compound; symmetry; case; theory; remark; result
Si2Sb2TeSe5; P1, triclinic; -; r2SCAN+D3(BJ); -; V/N 27.4 Å^3/atom
SrAlZn2Ga; Imm2, orthorhombic; -; SOGGA11; -; computed band gap 0.00 eV
fluorite-type SrCl2; Fm-3m; -; DFT (r2SCAN); without LO-TO splitting; maximum zone-center phonon frequency (no LO-TO splitting) 185 cm^-1
YMn2Zn; R3m, rhombohedral; -; DFT (PBEsol); doubtful; largest on-site spin moment 0.488 μ_B
Ag2Ga2SSe3; C2, monoclinic; biaxial ε_∥ = -0.8%, (001) plane; DFT (r2SCAN); -; V/N 23.8 Å^3/atom
In2TeS; R3m, rhombohedral; -; DFT (PBEsol); -; V/N 25.7 Å^3/atom
zirconium trisulfide; P21/m, monoclinic; uniaxial strain ∥ [100]: +1%; r2SCAN+D3(BJ); -; V/N 21.0 Å^3/atom
PtGa; P63/mmc, hexagonal; -; TPSS; -; V/N 17.0 Å^3/atom
Ag2BC2; I4/mmm, tetragonal; -; hybrid DFT (HSE06); -; wavenumber of the lowest-lying optical phonon at the Brillouin zone centre (negative if imaginary) 48.30 cm^-1
MgTlBiCl6; P312, trigonal; biaxial ε_∥ = +1.2%, (11-20) plane; r2SCAN+rVV10+SOC; -; "E(ε) − E(0) 0.479 meV atom⁻¹; mean biaxial stress (tension positive) 0.217 GPa"
InGaB3P5; Cm, monoclinic; -; MACE-MPA-0 (machine-learned potential); -; θ_D^el 446.2 K
Sr2Ca4TeSe5; C2; +1.12% shear strain between [100] and [010]; vdW-DF-C09; -; "E(ε) − E(0) 0.356 meV atom⁻¹; shear stress τ 0.362 GPa"
SnSi3; R3m, rhombohedral; (0001) biaxial strain, ε_∥ = +1.6%, ε_⊥ = 0; DFT (r2SCAN); -; "average nearest-neighbor distance 2.435 angstrom; shortest Si–X distance (X in the first shell) 2.355 angstrom; longest Si bond length in the first coordination shell 2.617 angstrom"
Pb2Zn2Se3Te; Pm; -; DFT (r2SCAN); -; formation energy -0.62 eV per atom
TaNbO2Br4I2; Cm, monoclinic; -; DFT (LDA); doubtful: it includes the strain energy of another functional's geometry; formation energy -1.67 eV per atom
InMnGaF6; P312; -3% biaxial strain in the (0001) plane; DFT (PBEsol); -; net spin moment 0.56 μB/atom